Computed values

According to HSE06-D3(BJ)//r²SCAN+rVV10 with a CCSD(T) cluster correction, the reaction O-SiH3* + tBuOH → O-SiH2(OtBu)* + H2 (co-reactant's ligand exchange; following O-H* + SiH3(NiPr2) → O-SiH3* + HNiPr2; the grafted Si is bonded to one O of the surface) on α-cristobalite SiO2(101) surface with 4.9 single silanol groups/nm² (1.63 nm² cell) (remark: not checked against measurements) has an adsorption energy before reaction (negative if bound) of -0.95 eV, a reaction energy (from the separated reactants to the separated products) of -1.36 eV, a reaction energy (from the separated reactants to the adsorbed products, before desorption) of -1.41 eV and a desorption energy of the gaseous product of 0.05 eV.